First-principles data

According to r²SCAN, the recoil ejection of OH from the surface of hydroxylated monoclinic HfO2(-111), with 2.3 terminal OH, 2.3 bridging OH and 2.3 H2O per nm² (surface-normal impulse toward the vacuum on all of OH, linked to the slab by 1 O–Hf bond, its O located 0.56 Å below the uppermost atom, 1.31 nm² cell at 0 K) has an initial length of the O–Hf bond to the surface of 2.08 angstrom, an initial O-H bond length within the group of 0.96 angstrom, a sum of Bader charges over the group's atoms prior to recoil of -0.69 e, a q(O) of the kicked atom (Bader partitioning, before recoil) of -1.28 e and a mean Bader charge on the bonded Hf neighbors before the kick of 2.63 e.